First-principles data

With GGA-PBEsol, we obtain for N diffusion along the Σ5 (210)[001] symmetric tilt grain boundary in fcc Rh (remark: the same calculation in r2SCAN missed its lab check) a migration barrier of the interstitial N (along [001]) of 0.84 eV and a migration barrier of the interstitial N (along [1-20]) of 1.06 eV.